Calculated properties

Crystal & Space group & Method & Remark & Mixing energy relative to W3MoSe4Te4 and W3MoSe4S4 in the Pm structure [meV/atom] \\
\hline
ordered W0.75Mo0.25SeTe0.25S0.75 & Pm & r2SCAN+rVV10 & doubtful: it includes the strain energy of another functional's geometry & 9.767 \\
W3MoSe4Te3S & Pm & HSEsol & doubtful: it includes the strain energy of another functional's geometry & 16.07 \\